Computed values

Compound & Space group & Method & Volume [Å³/atom] \\
\hline
Zn5TeSe4 & I-4 & r2SCAN & 23.8 \\
BiGaO4 & Cmmm & HSE06 & 11.6 \\
MgAg5Zn4 & P4/mmm & r2SCAN & 16.0 \\
Ni2LaB2 & I4/mmm & r2SCAN & 13.5 \\
MgLa2GeO6 & P21/c & HSE06 & 11.7 \\
LuMoO4 & P2/c & r2SCAN0 & 11.5 \\
Y2CaO4 & Cmce & HSE06 & 15.6 \\
V2NbO7 & Pa-3 & r2SCAN & 16.7 \\
Hf3PSe3 & I4132 & r2SCAN+rVV10 & 20.9 \\
CuY3O & Pnma & r2SCAN & 20.4 \\
CaSr3N2Cl2 & Cm & optB86b-vdW & 21.7 \\
Nb2ZrN2 & R-3m & r2SCAN & 13.0 \\
InCd2NaTe4 & I-42m & r2SCAN+rVV10 & 36.0 \\
Ba3WN4 & Pbca & HSEsol & 21.0 \\
Th5SbTe4 & I4/m & r2SCAN+rVV10 & 31.4 \\
SeF6 & R-3 & r2SCAN+rVV10 & 12.8 \\